Al(N(CH3)2)2* + ZrCl4* → Al(N(CH3)2)2Cl* + ZrCl3* at the Al-terminated D0_23-type ZrAl3(110) surface by r2SCAN+rVV10//rev-vdW-DF2 (remark: this method puts whole depositions too far uphill) → reaction energy with each species adsorbed separately 0.41 eV
the reaction Ru(acac)2* + H* → Ru(acac)* + Hacac* on Al/Ru-terminated RuAl(110), Hacac: acetylacetone (enol), acac: acetylacetonate by RPBE//rev-vdW-DF2 (remark: this method puts whole depositions too far uphill) → reaction energy with each species adsorbed separately 0.47 eV
H/Si(110) at a coverage of one H on every top-layer Si atom, etch step (*Si)(*SiH)2SiH + Br2(g) → (*SiH)2SiHBr + *SiBr (Br2 breaking the Si-Si back bond), 1.25 nm² surface cell by rev-vdW-DF2//r2SCAN+rVV10 (remark: not checked against measurements) → energy of reaction (infinitely separated reactants to product) -1.49 eV
the reaction N(CH3)2* → CH3NCH2* + H* on Si-terminated Mo3Si(110) precovered with 11.8 Si per nm², 1.35 nm² cell by RPBE//rev-vdW-DF2 (remark: not checked against measurements; the surface itself rearranges) → reaction energy with each species adsorbed separately 0.38 eV
HCHO* dissociation to CH2* and O* on Ru(0001) with 1.9 preadsorbed methylcyclopentadienyl groups per nm², surface cell area 1.59 nm² by rev-vdW-DF2 (remark: not checked against measurements) → reaction energy with each species adsorbed separately -1.00 eV
C–O bond scission in CO* to give C* and O* on Rh(211) at a precoverage of 5.6 C/nm², surface cell area 1.07 nm² by rev-vdW-DF2 (remark: not checked against measurements; the surface itself rearranges; the layer has a lower arrangement that the search missed) → reaction energy with each species adsorbed separately 1.23 eV
CC(O)CC(CF3)O* → CCCC(CF3)O* + O* step on a θ-CuAl2(101) slab with mixed Al/Cu termination by optB88-vdW//rev-vdW-DF2 (remark: not checked against measurements; the surface itself rearranges) → reaction energy with each species adsorbed separately -0.88 eV
formation of H* and Si* from SiH* on a CoSi2(110) slab whose termination exposes both Co and Si atoms by r2SCAN+rVV10//rev-vdW-DF2 (remark: not checked against measurements) → reaction energy with each species adsorbed separately 0.41 eV
bond-switching model of amorphous SiO2 at normal density, reaction Si-O + H2 → Si-H + H-O of one molecule with one Si-O bond, site selected as typical, Si–O distance 1.6 Å, first shell of 4 O for the attacked Si and 2 Si for the leaving O, Si–O–Si = 147° by rev-vdW-DF2 on r2SCAN+rVV10 geometries (remark: the same calculation in r2SCAN+rVV10 missed its lab check on reaction energies; the glass is a bond-switching model) → overall reaction energy from the free gas molecule and guest-free glass to the product (negative if downhill) 1.48 eV
reaction HiPr-amd* → iPr-amd* + H* on Al-terminated Ni2Al3(10-11), HiPr-amd: N,N'-diisopropylacetamidine, iPr-amd: N,N'-diisopropylacetamidinate by RPBE//rev-vdW-DF2 (remark: not checked against measurements) → reaction energy with each species adsorbed separately -0.95 eV
LiF(100) surface, ligand transfer F* + SiI4 → I* + SiFI3, which hands I to a top Li atom (originally bonded to 5 F), 1.18 nm² surface cell by ωB97M-V//r2SCAN+rVV10 (remark: not checked against measurements; the product has a lower form) → ΔE_rxn (separated reactants → separated products) 1.11 eV, desorption energy of the gaseous reaction product 0.88 eV
clean InP(110) slab, etch step (*Br)(*P)InBr2 → the surface without it + InBr3(g) (InBr3 leaving; once the site has reacted with 3 Br2), 1.47 nm² surface cell by r2SCAN+rVV10 (remark: not checked against measurements; it's only for a move to another site) → E_rxn to the adsorbed product state -0.45 eV